Computed values

Task: estimate the SevenNet-l3i5 (machine-learned potential) result for La3NbO7 in Cmcm.
Answer: formation energy per atom -3.28 eV atom⁻¹

Task: estimate the r2SCAN+rVV10 result for Pt4Pd6LiCu in I4/mmm.
Answer: formation energy per atom -0.10 eV atom⁻¹

Task: estimate the LDA result for ScIn3Se6 in R3m (remark: doubtful: it includes the strain energy of another functional's geometry).
Answer: formation energy per atom -0.76 eV atom⁻¹

Task: estimate the PET-OMat-S (machine-learned potential) result for Ga3BNAs3 in Pmm2.
Answer: formation energy per atom -0.06 eV atom⁻¹

Q: What does r²SCAN give for AuCu7 in Fm-3m?
A: The formation energy per atom is 0.00 eV atom⁻¹.

Q: What does HSE give for cubic antiperovskite Mn3InN?
A: The formation energy per atom is -0.17 eV atom⁻¹.

Q: What does MACE-MPA-0 (machine-learned potential) give for La3TaO7 in C222_1?
A: The formation energy per atom is -3.56 eV atom⁻¹.

Q: What does SevenNet-0 (machine-learned potential) give for CsNaWCl6 in P312?
A: The formation energy per atom is -1.43 eV atom⁻¹.